Calculated properties

Ca3Ga2Ge4O14 (C2), (100) surface by DFT-r2SCAN -> specific surface energy 0.92 J m⁻²
Sc5VRu6 (1 3 2) (Cmmm) by DFT-r2SCAN -> specific surface energy 2.14 J m⁻²